crystal  symmetry  method  result
tetragonal RuPtGa2  No. 123  DFT (r2SCAN)  average volume per atom 14 Å3/atom
hexagonal ScRu6P4  No. 187  DFT (PBEsol)  ΔHf -0.8 eV atom⁻¹
orthorhombic ScTa5  No. 65  hybrid DFT (HSE06)  average volume per atom 19 Å3/atom
tetragonal ZrAgSn  No. 107  DFT (PBEsol)  c-axis resistivity–mean free path product 24.36 10⁻¹⁶ Ω m²